DFT results

According to HSE06, rhombohedral WRu₃C₄ (space group R3m) has an E_form of 0.50 eV atom⁻¹.
At the LDA level, hexagonal CsScS₂ (space group P6₃/mmc) shows a low-frequency dielectric constant of 14.8.
According to rev-vdW-DF2, cubic Rh₃Sn (space group Pm3̄m) has an E_form of -0.22 eV atom⁻¹.
According to PET-OMat-S (machine-learned potential), monoclinic MgMn₃STe₃ (space group C2) (remark: doubtful) has an E_form of -0.36 eV atom⁻¹.
According to PET-OMat-S (machine-learned potential), orthorhombic In₂Ga₃BAs₆ (space group Pmm2) has a Debye temperature from elastic constants of 294.9 K.
According to PET-MAD-S 1.6 (machine-learned potential), rhombohedral CaPdZnGe (space group R3m) has a K_0 of 66 GPa.
Experiment gives unstrained BN (phase not stated) a band gap of 6.0 eV (indirect). According to DD-r²SCANH, wurtzite BN (+1.5% shear deformation between [112̄0] and [11̄00]) has a theoretical electronic band gap of 7.36 eV.
According to PET-OMat-S (machine-learned potential), CuSnBi (space group F-43m) (remark: without LO-TO splitting) has an ω_max(Γ) of 101 cm⁻¹.
At the r²SCAN level, tetragonal Ba₄AsBiO (space group I4mm) shows an average electron effective mass of 0.25 m_e.
At the MACE-MPA-0 (machine-learned potential) level, tetragonal Sc₂PSe (space group P4/mmm) shows a volume per atom of 19.3 Å³ per atom.
At the CHGNet 0.3.0 (machine-learned potential) level, anti-ThCr2Si2-type Gd₂BiO₂ (ε_biax = +1% in the (001) plane) shows an energy relative to the unstrained structure of 1.845 meV per atom and a mean in-plane stress (negative in compression) of 1.300 GPa.
According to rVV10, monoclinic ScSb₂Se₂S₂Br (space group C2/m) has a theoretical direct band gap of 1.315 eV.
At the SevenNet-0 (machine-learned potential) level, orthorhombic V₆Pd₂CuAu (space group Amm2) shows a transverse wave speed c_T in a polycrystalline solid of 2.303 km s⁻¹ and a Debye temperature from elastic constants of 322.4 K.
According to PBEsol, orthorhombic PbSi₅C₆ (space group Pmm2) (remark: doubtful) has a low-frequency dielectric constant of 12.2.
According to BEEF-vdW, tetragonal AgZn₂InO₄ (space group I4̄2m) (uniaxial strain ε = -3% along [110]) has an energy relative to the unstrained structure of 3.254 meV per atom and a tension-positive uniaxial stress of -2.241 GPa.
At the HSE06 level, rhombohedral Lu₂IrNi₃ (space group R3̄m) shows a K_0 of 155 GPa.
According to r²SCAN, LaAlTa2O8 (space group P2/m) has a volume per atom of 12.3 Å³ per atom.
Measurements on unstrained SiC (cubic, F-43m) find a smallest direct gap of 6.0 eV (300 K). According to optB88-vdW, wurtzite SiC (+2.4% shear deformation between [112̄0] and [11̄00]) has a theoretical direct band gap of 3.920 eV.
At the r²SCAN level, orthorhombic Ba₂Tl₂O₅ (space group Ima2) (ε_biax = +1.2% in the (001) plane) shows a unit cell dimension a of 17.41 Å, a unit-cell parameter b of 6.359 Å, a c-axis lattice parameter of 6.000 Å, a density ρ of 7.633 g/cm³, an average nearest-neighbor distance of 2.277 Å and a shortest Ba–neighbor distance in the first coordination shell of 2.665 Å.
At the r²SCAN level, rhombohedral ZrTeH₂ (space group R3m) shows a volume per atom of 14.2 Å³ per atom.
According to HSE06, monoclinic Al₂Ga₂N₃As (space group Cm) has a volume per atom of 13.3 Å³ per atom.
At the PBEsol level, tetragonal HfNbMo₆ (space group P4/mmm) shows a minimum optical phonon frequency ω_min at the Γ point (imaginary modes negative) of 124.3 cm⁻¹, a basal-plane resistivity due to electron-phonon scattering at room temperature of 6.358 μΩ cm, a c-axis ρ_e-ph at room temperature of 6.221 μΩ cm, an electron-phonon coupling constant λ of 0.321 and an electron MFP at room temperature of 12.27 nm.
At the r²SCAN level, Be2Zn3S2Te3 (space group R3m) shows an E_form of -0.61 eV atom⁻¹.
At the PBEsol level, monoclinic CaZn₃W₄O₁₆ (space group P2) shows a K_0 of 139 GPa.